DFT results

| Formula | Symmetry | experimental value | Theory | Remark | net magnetization [μ_B/atom] |
|---|---|---|---|---|---|
| Fe<sub>2</sub>O<sub>3</sub> | No. 187 | Fe2O3 (γ, Fd-3m): saturation moment per atom 0.46 μB (extrapolated to 0 K) | HSE06 | - | 0.00 |
| MnLa<sub>3</sub>N<sub>5</sub> | No. 140 | - | r²SCAN | - | 0.11 |
| IrLi<sub>2</sub>TeSe<sub>5</sub> | No. 65 | - | r²SCAN | - | 0.00 |
| SnTa | No. 164 | - | r²SCAN | - | 0.00 |
| CaS2 | Pa-3 | - | r²SCAN | - | 0.00 |
| NbCu<sub>2</sub>O<sub>3</sub> | No. 12 | - | r²SCAN | - | 0.00 |
| WSr<sub>3</sub>Te<sub>5</sub> | No. 10 | - | r²SCAN | - | 0.00 |
| HfGaScO<sub>5</sub> | No. 6 | - | r²SCAN | - | 0.00 |
| A15 AlV<sub>3</sub> | - | - | r2SCAN+rVV10 | - | 0.00 |
| Sn<sub>3</sub>O<sub>5</sub>Te | No. 10 | - | r2SCAN+rVV10 | - | 0.00 |
| Zn<sub>3</sub>MgO<sub>4</sub> | No. 8 | - | r²SCAN | - | 0.00 |
| Fe<sub>8</sub>Ge | No. 139 | - | r²SCAN | - | 2.36 |
| Ni<sub>4</sub>O<sub>5</sub>H<sub>2</sub> | No. 164 | - | r2SCAN+U+rVV10 | - | 0.00 |
| BiAuO<sub>5</sub>S | No. 12 | - | r2SCAN+rVV10 | - | 0.00 |
| BeZn<sub>2</sub>Te<sub>3</sub> | No. 144 | - | r2SCAN+rVV10 | - | 0.00 |
| L21 ZrCo<sub>2</sub>Si | - | - | r²SCAN | - | 0.50 |
| Y<sub>4</sub>B<sub>3</sub> | No. 47 | - | r²SCAN | the magnetic order is undecided | 0.01 |
| AgGeSiTe<sub>4</sub> | No. 14 | - | r2SCAN+rVV10 | - | 0.00 |
| HgAgTlTe<sub>2</sub> | No. 62 | - | r2SCAN+rVV10 | - | 0.00 |
| Ti2SnO6 | P2/c | - | r2SCAN+rVV10 | - | 0.00 |
| K<sub>9</sub>MnGa<sub>4</sub>O<sub>14</sub>H<sub>4</sub>F<sub>4</sub> | No. 21 | - | r²SCAN | - | 0.00 |
| Rb<sub>3</sub>YAs<sub>2</sub>O<sub>8</sub> | No. 164 | - | r²SCAN | - | 0.00 |
| La2ScNiPt2C4 | Cmcm | - | r²SCAN | - | 0.00 |
| Be12Sb4O21 | Cmc21 | - | r²SCAN | - | 0.00 |